First-principles data

Calculations on CH<sub>3</sub>CH(CH)NC(CH<sub>3</sub>)N on Co(0001) with rev-vdW-DF2 yield a shortest C-Co distance (adsorbate C, surface Co) of 1.94 angstrom, a shortest N-Co distance (adsorbate N, surface Co) of 1.88 angstrom, a longest C-C bond length in the adsorbate of 1.54 angstrom and a maximum C-N bond length within the adsorbate of 1.49 angstrom.
With r²SCAN molecular dynamics, we obtain for one impact of a neutral 14.3 eV Xe atom on adsorbate-free Pt(111) (projectile launched 45° from the normal, aimed to miss one top-layer platinum atom by 0.97 Å and another by 1.34 Å, 0 K substrate, depths taken from the highest host atom, negative above it) (remark: one trajectory, not a mean) a distance of the incident particle from the nearest target atom 90.3 fs into the simulation of 2.03 angstrom, a distance of the incident particle from the nearest target atom 94.3 fs into the simulation of 2.00 angstrom, a distance of the incident particle from the nearest target atom 133.7 fs into the simulation of 2.72 angstrom, a distance of the incident particle from the nearest target atom 174.4 fs into the simulation of 2.95 angstrom, a distance of the incident particle from the nearest target atom 234.7 fs into the simulation of 4.07 angstrom and a distance of the incident particle from the nearest target atom 275.2 fs into the simulation of 4.64 angstrom.
With B2GP-PLYP-D3(BJ)//ωB97X-D3(BJ), we obtain for the gas-phase dissociative electron attachment e⁻ + Ir(Me-amd) → Ir + Me-amd⁻ (Me-amd: N,N'-dimethylacetamidinato) (remark: not checked against measurements; includes a large, rough spin-orbit shift) an E<sub>th</sub> (thermochemical, 0 K) of 1.51 eV.
Calculations on the reaction TiCpCl3* → TiCl3* + (Cp)* on Al-terminated γ-TiAl(110) with r²SCAN+rVV10//rev-vdW-DF2 (remark: this method puts whole depositions too far uphill; the energy of spin polarization is rev-vdW-DF2's; the slab's lower magnetic state isn't used) yield an energy change of the surface reaction, each species adsorbed on its own of -0.34 eV.
With ωB97M(2)//PBE0-D3(BJ), we obtain for gaseous VBr2 a relative energy of the broken-symmetry doublet (quartet = 0) of 80.4 kJ/mol.
With r²SCAN-D4/SMD//B3LYP-D4, we obtain for the aqueous oxidation of the In-As bond of InCl2(H2O)-AsH2 (a cluster model of InAs) by Br2 (3 further explicit waters, etchant at 1 mol/L, an alternative to the lowest path found, multistep oxidation) (remark: this method missed its lab check; rough, as a constrained structure stands in for a saddle; the vibrations don't confirm a saddle; the metal has fewer neighbors than in many solids, so may react far more easily than its film; the metal may hold too few waters; ωB97M-V's barriers on metals are below measured ones) a maximum Gibbs energy rise from the reactants or any minimum to a later transition state at 25 °C of 19.8 kJ/mol.
Calculations on Si<sub>3</sub>Ge:Ga (P-4m2, [Ga] = 3.8×10²⁰ cm⁻³, 1.04% of Si sites) (ordered alloy, periodic array of neutral dopants, site beside 2 Si and 2 Ge, at the undoped r2SCAN lattice, a competing form, moved to the site beside 4 Si, site symmetry -42m) with r²SCAN (remark: not checked against measurements) yield an energy relative to the preferred form with site symmetry mm2 of 0.12 eV, an avg. NN bond length at the Ga atom of 2.380 angstrom and a displacement of the Ga atom from its ideal lattice site of 0.00 angstrom.
With transition-state theory with Eckart tunneling on PBE0-D3(BJ)//ωB97X-D3(BJ), we obtain for the gas-phase reaction between MoOCl<sub>4</sub> and BH<sub>3</sub> yielding the addition product MoH(BH<sub>2</sub>O)Cl<sub>4</sub> (remark: not checked against measurements; one step's saddle wasn't found in DFT; may be far slower at low pressure) a log₁₀ of the rate coefficient in cm³ molecule⁻¹ s⁻¹ at 100 °C in the high-pressure limit of -13.3, a log₁₀ of the rate coefficient in cm³ molecule⁻¹ s⁻¹ at 200 °C in the high-pressure limit of -13.2, a log₁₀ of the rate coefficient in cm³ molecule⁻¹ s⁻¹ at 300 °C in the high-pressure limit of -13.1 and a log₁₀ of the rate coefficient in cm³ molecule⁻¹ s⁻¹ at 400 °C in the high-pressure limit of -13.0.
With HSE06 on r²SCAN geometries, we obtain for an O atom (bonded to 1 Ga and 3 Zn at 1.89 to 2.20 Å) in amorphous indium gallium zinc oxide with an atomic ratio of In:Ga:Zn = 1:3:6 (defect-free, melt-quenched sample 1) (remark: such values missed their lab check; a learned potential made the glass) a C_Q(¹⁷O) of 2.96 MHz.
With scalar-relativistic r²SCAN, we obtain for the silicon–tantalum neutral-atom pair in isolation (unrestricted formalism, lowest electronic state obtained) a N↑ − N↓ at 0.25 Å separation of 1, a N↑ − N↓ at 0.3 Å separation of 1, a N↑ − N↓ at 0.35 Å separation of 1, a N↑ − N↓ at 0.4 Å separation of 1, a N↑ − N↓ at 0.45 Å separation of 1 and a N↑ − N↓ at 0.5 Å separation of 1.
Calculations on the reaction Ru(dmpd)2(g) + 14 NH3(g) → Ru(s) + 14 HCN(g) + 25 H2(g) (dmpd: 2,4-dimethylpentadienyl) with r²SCAN+rVV10//rev-vdW-DF2 (remark: this method missed its lab check, putting depositions too far uphill) yield an electronic reaction energy ΔE<sub>r</sub> of 34.57 eV, a Gibbs free energy of reaction at 200 °C and 1 bar partial pressure of each gas of 13.46 eV, a Gibbs free energy of reaction at 300 °C and 1 bar partial pressure of each gas of 10.24 eV and a Gibbs free energy of reaction at 400 °C and 1 bar partial pressure of each gas of 6.97 eV.
Calculations on Sn<sub>2</sub>Al<sub>2</sub>Ba<sub>3</sub> in Immm (r2SCAN-relaxed structure, a < b < c) with PBEsol yield a ballistic conductance per unit area across the (001) plane of 0.0558 ×10¹⁵ S/m², a ballistic conductance per unit area across the (100) plane of 0.221 ×10¹⁵ S/m², a ballistic conductance per unit area across the (010) plane of 0.154 ×10¹⁵ S/m², a ballistic conductance per unit area across the (110) plane of 0.206 ×10¹⁵ S/m², a ballistic conductance per unit area across the (101) plane of 0.216 ×10¹⁵ S/m² and a ballistic conductance per unit area across the (011) plane of 0.150 ×10¹⁵ S/m².